First-principles data

rev-vdW-DF2//r2SCAN+rVV10 run on ClF3 on the clean rutile SnO2(110) surface, coverage 0.78 per nm², reacted: split into FCl (on O) and 2 × F (on Sn), 2 Cl-F bonds opened (remark: not checked against measurements; depends on the slab's thickness; other products may be lower) finished: reaction energy for chemisorption from the gas, with reaction at the surface (negative = exothermic) = -3.74 eV
r²SCAN run on amorphous In-Ga mixed oxide with a molar In-to-Ga ratio of 1:2, In atom (with a share of the trapped electrons; neighbours O at 2.11, 2.14 and 2.20 Å; nearest metal Ga at 2.69 Å; 3.51 Å from the defect) at interstitial H (charge -1; as a hydroxyl; nearest metals Ga at 2.5 Å, In at 2.6 Å, Ga at 2.6 Å, In at 2.8 Å and Ga at 2.9 Å) (remark: not checked against measurements; a learned potential made the glass; metals trap two of the electrons, and in HSE06 such forms are almost never as stable as charge +1; includes a lasting rearrangement of the glass; without the cell's charged background, about 0.2 eV higher per unit of positive charge; with the core hole its sign may differ) finished: initial-state ΔBE(In 1s) vs. the In mean in the defect-free film = 0.34 eV, In 1s binding energy shift in the initial-state approximation, relative to the same atom without the defect = -0.38 eV
RPBE//rev-vdW-DF2 run on reaction Ta(HN(CH3)2)(N(CH3)2)2N* → Ta(N(CH3)2)2N* + HN(CH3)2* on N-terminated ε-TaN(10-11) (remark: this method puts whole depositions too far uphill) finished: energy of reaction with all species adsorbed separately = -1.32 eV
RPBE//rev-vdW-DF2 run on BBr2* → BBr* + Br* on Mo(321) (remark: not checked against measurements) finished: energy of reaction with all species adsorbed separately = -1.98 eV
r2SCAN + spin-orbit coupling run on B2 AgMg (remark: not checked against measurements) finished: squared intraband plasma frequency in energy units, ħ²ω_p² = 74.0 eV²
HSE06 run on beta-Si3N4, Si-site Pt (Pt_Si), charge -1, spin 1/2, about C1 symmetry, nucleus: N with 3 Si at 1.74 to 1.78 Å, 3.04 Å from the atom with the most spin finished: principal component of A(¹⁴N) with the smallest absolute value = 5.02 MHz, principal component of A(¹⁴N) with the second-largest magnitude = 5.06 MHz, largest-magnitude principal component of the nitrogen-14 hyperfine interaction = 10.3 MHz, core-polarization correction to the ¹⁴N Fermi-contact hyperfine coupling = -1.51 MHz
DD-RSH-CAM run on α-SnO (P4/nmm), Sn-site Hf (Hf_Sn) (remark: a further charge may be stable; this method missed its lab check) finished: lowest stable charge state q = 0.00 e
r2SCAN+rVV10 run on bare Si(001)-2×1, band of the symmetric C-H stretch of CH3 bonded to Si (one mode per cell) at the reacting site after the step SiH3CH3(g) → SiH2CH3* + H* (at neighbouring atoms of two dimers in one row (bare Si and bare Ge)), simulation cell of 2.4 nm² (remark: the product may have lower forms) finished: average length of the bonds undergoing the stretching vibration = 1.094 Å, Cartesian force constant of the bonded pair projected onto the bond axis = 30.1 eV/Å²
LC-ωPBE-D3(BJ)/SMD//B3LYP-D4 with no outer waters run on the aqueous conversion of [Cu(C3H4N2)(H2O)4]²⁺ (square pyramidal, doublet, ligand bound by 1 ring N, protonated at ring N) to [Cu(C3H4N2)(H2O)5]²⁺ (octahedral, doublet, ligand bound by 1 ring N, protonated at ring N), balanced by liquid water; ligand, in any protonation state: imidazole (remark: not checked against measurements) finished: change in standard Gibbs free energy at 25 °C = 5.8 kJ/mol
DLPNO-CCSD(T)/CBS//B3LYP-D4 plus ωB97M-V/SMD solvation run on the aqueous cleavage of the Si-O bond of Si(CH3)(OH)2-OH (a cluster model of a low-k organosilicate) by HF, 3 further explicit waters, etchant at 1 mol/L, an alternative to the lowest path found, associative path (remark: this method missed its lab check) finished: largest free energy barrier at 25 °C measured from the reactants or any preceding minimum = 84.6 kJ/mol
r2SCAN+rVV10 run on Sc-substituted wurtzite AlN (41.7% cation-site substitution), (0001)-oriented film at -2% biaxial strain, single Al28Sc20N48 special quasirandom structure, lowest unconstrained polarization-switching path found for 48 formula units (remark: not checked against measurements) finished: energy barrier to polarisation reversal, ΔE_b = 68.3 meV per formula unit
scalar-relativistic ωB97M-V run on neutral Li atom interacting with a neutral Br atom in vacuum, lowest-energy state found, zero impact parameter, as a function of c.m. collision energy (remark: not checked against measurements) finished: minimum interatomic separation R_min in a collision at 1000 eV = 0.2849 Å, minimum interatomic separation R_min in a collision at 3000 eV = 0.1678 Å
LAK on r2SCAN geometries run on amorphous Ga-Zn oxide (Ga:Zn = 5:1), O atom (bonded to 2 Ga and 2 Zn; to 2 Ga and 1 Zn without the defect; 3.42 Å from the defect) at an O vacancy holding two H (charge +2; as one H on metal and a hydroxyl; the missing O was bonded to 2 Ga and 2 Zn; nearest metals Ga at 1.8 Å, Zn at 2.2 Å, Ga at 2.3 Å, Zn at 2.5 Å and Ga at 3.2 Å) (remark: such values missed their lab check; a learned potential made the glass) finished: ¹⁷O QCC (C_Q) = -2.67 MHz
binary-encounter-Bethe (BEB) theory on Hartree-Fock orbitals with an ωB97M-V threshold run on gaseous GeHEt, name: ethylhydridogermanium (remark: not checked against measurements) finished: electron-impact ionization rate constant (Maxwellian EEDF, T_e = 2 eV) = 5.4e-16 m³/s, electron-impact ionization rate constant (Maxwellian EEDF, T_e = 3 eV) = 3.4e-15 m³/s, electron-impact ionization rate constant (Maxwellian EEDF, T_e = 5 eV) = 1.8e-14 m³/s, electron-impact ionization rate constant (Maxwellian EEDF, T_e = 10 eV) = 8.1e-14 m³/s
r2SCAN on HSE06 geometries run on α-quartz SiO2 (P3221), vacancy of O next to interstitial H, charge 0, spin 1/2, about C1 symmetry, nucleus: Si with 3 O at 1.62 to 1.64 Å, with the most spin (remark: this charge is never the stable one) finished: spin-up minus spin-down electron count in the atom's Voronoi cell = 0.625 electrons
PBE0-D3(BJ)//ωB97X-D3(BJ) run on the gas-phase dissociative ionization e⁻ + Ni(dmamp) → Ni⁺ + dmamp + 2 e⁻, dmamp: 1-dimethylamino-2-methyl-2-propoxo (remark: not checked against measurements; the double hybrid and the other functionals disagree) finished: 0 K thermochemical threshold energy = 11.24 eV
transition-state theory with Eckart tunneling on PW6B95-D3(BJ)//ωB97X-D3(BJ) run on gas-phase ligand exchange Cu(iPr-amd) + Al(CH3)2Cl → CuCl + Al(iPr-amd)(CH3)2, iPr-amd: N,N'-diisopropylacetamidinate (remark: not checked against measurements; in ωB97M-V at 300 °C it's limited by collisions, so only an upper bound; overstated, as the saddle lies below the reactants; the pair may be trapped as a complex) finished: log10 of the bimolecular rate constant in cm³/(molecule·s) at 100 °C (high-pressure limit) = -9.6, log10 of the bimolecular rate constant in cm³/(molecule·s) at 200 °C (high-pressure limit) = -9.5, log10 of the bimolecular rate constant in cm³/(molecule·s) at 300 °C (high-pressure limit) = -9.5, log10 of the bimolecular rate constant in cm³/(molecule·s) at 400 °C (high-pressure limit) = -9.4
scalar-relativistic r2SCAN run on neutral Ag atom interacting with a neutral I atom in vacuum, lowest-energy state found, classical scattering from the repulsive branch, I incident on Ag at rest, as a function of laboratory energy (remark: not checked against measurements) finished: nuclear stopping cross-section S_n(E) at E = 218 eV = 581 eV Å², nuclear stopping cross-section S_n(E) at E = 653 eV = 1160 eV Å², nuclear stopping cross-section S_n(E) at E = 2176 eV = 2200 eV Å², nuclear stopping cross-section S_n(E) at E = 6529 eV = 3570 eV Å²
r2SCAN+rVV10 run on amorphous HfO2 with 6.7 OH per nm², tetrakis(dimethylamido)hafnium adsorbed on a full inhibitor layer of aniline (bound by aniline + OH* → C6H6N* + H2O; 4.2 per nm²), less one molecule per cell,, 1.19 nm² cell (remark: not checked against measurements; one patch of a glass that a learned potential made) finished: E_ads of the molecule (negative = bound) = -0.93 eV
ωB97M-V//PBE0-D3(BJ) run on gas-phase reaction AsH2(CF3) → AsH2 + CF3 finished: DH_298 (bond dissociation enthalpy) = 268.4 kJ/mol, reaction free energy at 298 K and 1 bar = 220 kJ/mol, reaction free energy at 500 K and 1 bar = 187 kJ/mol, reaction free energy at 700 K and 1 bar = 155 kJ/mol
PBEsol ΔSCF on r2SCAN+rVV10 geometries run on clean anatase TiO2(101) surface, surface O atom (bonded to 3 Ti, and to Hf of the adsorbate; 0.5 Å below the adsorbate-free surface's top heavy atom) beside the adsorbed product of the step Hf(NMe2)4 → Hf(NMe2)3* + NMe2*, surface coverage 0.86 nm⁻² (remark: its lab check passed, but had no case like this; the product may have lower forms) finished: binding energy E_b of the oxygen 1s level with respect to the vacuum level of the surface without adsorbates (calibrated to one measured line) = 536.11 eV, binding energy offset of the oxygen 1s photoemission peak from the substrate's own peak = 0.44 eV
RPBE ΔSCF on r2SCAN+rVV10 geometries run on clean (111) surface of iridium, surface Ir atom (bonded to 9 Ir, and to N of the adsorbate; 0.1 Å above the adsorbate-free surface's top heavy atom; one of 2 alike) beside the adsorbed product of the step Hf(NMe2)4 → Hf(NMe2)3* + NMe2*, surface coverage 0.98 nm⁻² (remark: its lab check passed, but had no case like this; the product may have lower forms) finished: Ir 4f7/2 core-electron binding energy (CEBE) from E_F on a scale anchored to one measured line = 60.53 eV, binding energy offset of the iridium 4f7/2 photoemission peak from the substrate's own peak = -0.28 eV
r²SCAN run on amorphous Ga-Zn mixed oxide with a molar Ga-to-Zn ratio of 1:1, Zn atom (bonded to 4 O; 3.26 Å from the defect) at interstitial H (charge -1; as H on metal; nearest metals Ga at 1.6 Å, Zn at 2.4 Å, Ga at 3.0 Å, Ga at 3.2 Å and Zn at 3.3 Å) (remark: such values missed their lab check; a learned potential made the glass; usually not the lowest form at this charge) finished: electric quadrupole interaction constant C_Q(⁶⁷Zn) = 19.1 MHz, η_Q = 0.43
rev-vdW-DF2 run on reaction Ti(CH3C(CH3)O)* → Ti* + CH3C(CH3)O* on Si-terminated C54-TiSi2(111) (remark: the barrier may be too low, as DFT didn't follow the whole path) finished: Ti–O distance in the transition state, breaking bond = 2.98 Å, magnitude of the TS imaginary frequency with the slab atoms held fixed = 17 cm^-1, q_ads(TS), net Bader charge = -0.11 e, ΔZPE‡ (forward) = -0.03 eV
PBEsol run on Ge(100)-(2×1), with one H on each dimer atom, band of the C-H stretch of CH3 bonded to N (the higher in wavenumber of 2 such; 2 modes per cell) at the reacting site after the step Ge-H* + SiMe3(NMe2) → Ge-NMe2* + SiHMe3, 1.3 nm² cell (remark: the product may have lower forms) finished: intensity-weighted ⟨ν̃_harm⟩ = 2936 cm^-1
ωB97M-V//ωB97X-D3(BJ) run on gaseous SiF(OMe), name: fluoro(methoxo)silicon (remark: not checked against measurements; the ion is at best metastable) finished: EA (adiabatic) = -0.13 eV, anion VDE = 0.21 eV
r2SCAN+rVV10//rev-vdW-DF2 run on reaction Rh(C2H4)2(acac)(g) + 19/4 O2(g) → Rh(s) + 2 C2H4(g) + 3 CO2(g) + 2 CO(g) + 7/2 H2O(g), acac: acetylacetonate (remark: this method missed its lab check, putting depositions too far uphill) finished: ΔE_rxn (electronic) = -16.39 eV, ΔG at 200 °C with each gas at 1 bar = -19.94 eV, ΔG at 300 °C with each gas at 1 bar = -20.64 eV, ΔG at 400 °C with each gas at 1 bar = -21.33 eV
ωB97M-V//ωB97X-D3(BJ) run on reaction BH(NH2)2(g) + e⁻ → B(NH2)2⁺(g) + H⁻(g) + e⁻ (remark: not checked against measurements) finished: 0 K thermochemical threshold energy = 9.50 eV
ωB97X-D3(BJ) run on gaseous Hf(OSi(OH)(OSiH3)2)I3 finished: total dipole moment = 4.74 D
r2SCAN+rVV10 run on clean (110) surface of tungsten, N atom (in C8H24N4Ta; bonded to 2 C and Ta, and to W of the surface; one of 3 alike) of reacted Ta(NMe2)5 (split into C8H24N4Ta (on W) and C2H6N (on W)), surface coverage 0.88 nm⁻² (remark: other products may be lower) finished: length of the shortest nitrogen–carbon bond = 1.46 Å, length of the longest nitrogen–carbon bond = 1.48 Å, d_N-Ta = 2.21 Å, adsorbate–substrate bond distance d(N–W) = 2.40 Å, height relative to the topmost heavy atom of the surface before adsorption = 2.5 Å
G0W0@r2SCAN + r2SCAN relaxation energies run on wurtzite GaN, N-site As (As_N) (remark: the host's gap may be too narrow; not converged with the cell's size; not checked against measurements) finished: (0/+) CTL above the VBM = 0.68 eV; vs measured: GaN (P63mc): defect level above the valence band 0.6 eV (for As, donor-like state, approximate value)
r2SCAN+rVV10 run on amorphous Si4O5N2, one NO molecule, at one cell's bottleneck, in a ring of 6 Si, 1 N and 5 O atoms, centred 1.97 Å from the nearest atom of the undisturbed glass, closest contact N to O 2.33 Å (remark: a learned potential made the glass; the search can miss sites where the gas takes an electron or reacts) finished: hop distance over the barrier = 4.8 Å, max net atomic shift over the hop (glass atoms only) = 0.2 Å